Compound, Symmetry, Case, Functional, Remark, Result
Mg2Cd2SeTe3, Amm2, -, PBEsol, -, hole conductivity effective mass (directional harmonic mean) 0.288 m_0; shear modulus (VRH average) 13.16 GPa; Hill-averaged Young's modulus 35.62 GPa; Poisson's ratio from the Hill-averaged bulk and shear moduli 0.353; polycrystalline longitudinal sound velocity 3.488 km s⁻¹
In5P4As, I-4m2, -, PBEsol, -, hole conductivity effective mass (directional harmonic mean) 0.076 m_0; shear modulus (VRH average) 31.05 GPa; Hill-averaged Young's modulus 80.22 GPa; elastic constant C11 112.7 GPa; elastic constant C12 29.22 GPa
tetragonal Cs3Au2I, P4/mmm, -, r2SCAN, -, hole conductivity effective mass (directional harmonic mean) 0.410 m_0
tetragonal SrAl2Se4, I422, -, PBEsol, doubtful, hole conductivity effective mass (directional harmonic mean) 0.425 m_0
monoclinic Na2Be2AsP, C2/m, -, vdW-DF3-opt1, -, hole conductivity effective mass (directional harmonic mean) 0.372 m_0; ΔE_mix vs. P63/mmc NaBeP and P63/mmc NaBeAs 2.803 meV per atom
monoclinic Ba2SiSe5, Cm, -, r2SCAN, -, hole conductivity effective mass (directional harmonic mean) 0.829 m_0; shear modulus (VRH average) 9.47 GPa; Hill-averaged Young's modulus 25.61 GPa; Poisson's ratio from the Hill-averaged bulk and shear moduli 0.352; polycrystalline longitudinal sound velocity 2.984 km s⁻¹
rhombohedral LiLuC2O6, R-3, -, LDA, -, hole conductivity effective mass (directional harmonic mean) 2.113 m_0
orthorhombic Rb2Cu2SSe, Amm2, -, PBEsol, doubtful, hole conductivity effective mass (directional harmonic mean) 0.565 m_0
orthorhombic La2CdPbO4Br2, Amm2, -, SG4, doubtful, hole conductivity effective mass (directional harmonic mean) 1.707 m_0
hexagonal CaZrSe2, P6_3/mmc, -, MS1, doubtful: the gap is so narrow that the bands may be inverted, hole conductivity effective mass (directional harmonic mean) 0.330 m_0
orthorhombic CaZn3SeTeS2, Pmm2, -, r2SCAN, doubtful, hole conductivity effective mass (directional harmonic mean) 0.455 m_0
rhombohedral In3Ga3AlP7, R3m, -, BEEF-vdW, -, hole conductivity effective mass (directional harmonic mean) 0.217 m_0
monoclinic As4Se4Br3Cl, Cm, -, r²SCAN+D3(BJ), -, hole conductivity effective mass (directional harmonic mean) 0.814 m_0
tetragonal CaMg2NAs, P4/mmm, -, SCAN+rVV10, -, hole conductivity effective mass (directional harmonic mean) 0.158 m_0
AgLiSn2Br6, R3, -, r²SCAN+D3(BJ)-ATM, -, hole conductivity effective mass (directional harmonic mean) 2.771 m_0
CaAuO2, C2/m, -, mBJ, -, hole conductivity effective mass (directional harmonic mean) 0.751 m_0
orthorhombic Rb4AuBr3, Cmmm, -, r2SCAN, doubtful, hole conductivity effective mass (directional harmonic mean) 3.539 m_0
orthorhombic Zn5S2Se2Te, Imm2, -, LDA, doubtful, hole conductivity effective mass (directional harmonic mean) 0.264 m_0
orthorhombic ordered Na0.5Rb0.5O, Imm2, -, r2SCAN, doubtful, hole conductivity effective mass (directional harmonic mean) 7.055 m_0
tetragonal BeAu2SnS4, I-4, -, AK13, -, hole conductivity effective mass (directional harmonic mean) 0.694 m_0
cubic Cs2MgCdBr6, Fm-3m, -, r2SCAN, doubtful, hole conductivity effective mass (directional harmonic mean) 1.112 m_0
triclinic ZnIn3PTe3Se, P1, -, r2SCAN, -, hole conductivity effective mass (directional harmonic mean) 0.238 m_0; ω_max(Γ) of the simulation cell 316.7 cm-1; ΔE_mix vs. P1 ZnIn3PTe4 and P1 ZnIn3PSe4 4.861 meV per atom
KIrO2, P63/mmc, -, LDA, -, hole conductivity effective mass (directional harmonic mean) 2.378 m_0
NaGeP, P3m1, -, PBEsol, -, hole conductivity effective mass (directional harmonic mean) 0.458 m_0; shear modulus (VRH average) 26.30 GPa; Hill-averaged Young's modulus 65.16 GPa; elastic constant C11 110.0 GPa; elastic constant C12 23.97 GPa
CaMg2Sb2, P-3m1, +2% biaxial strain in the (0001) plane, LDA, -, hole conductivity effective mass (directional harmonic mean) 0.190 m_0
monoclinic La2Al2SeS3, Cm, -, BEEF-vdW, -, hole conductivity effective mass (directional harmonic mean) 0.389 m_0; shear modulus (VRH average) 37.71 GPa; Hill-averaged Young's modulus 93.62 GPa; ω_max(Γ) of the simulation cell 372.7 cm-1; ΔE_mix vs. Pm LaAlSe2 and Pm LaAlS2 22.22 meV per atom; Poisson's ratio from the Hill-averaged bulk and shear moduli 0.241
orthorhombic Cs2Cu2SSe, Amm2, -, PBEsol, doubtful, hole conductivity effective mass (directional harmonic mean) 0.504 m_0
orthorhombic SnSi2Ge3, Imm2, -, r2SCAN, -, hole conductivity effective mass (directional harmonic mean) 0.114 m_0
rhombohedral RbTlI2, R3m, -, r²SCAN+SOC, -, hole conductivity effective mass (directional harmonic mean) 1.859 m_0
trigonal ZrP2O6F2, P-3m1, -, LDA, doubtful, hole conductivity effective mass (directional harmonic mean) 2.023 m_0
tetragonal NaAgCdSnS4, I-4, -, HSE06, doubtful, hole conductivity effective mass (directional harmonic mean) 0.656 m_0
tetragonal NaLi2VO4, I-42m, -, LMBJ, doubtful, hole conductivity effective mass (directional harmonic mean) 4.913 m_0